DFT results

1. RbTlPb2Cl6 in R3: LAK (remark: doubtful: it includes the strain energy of another functional's geometry) ΔH_f -1.7 eV/atom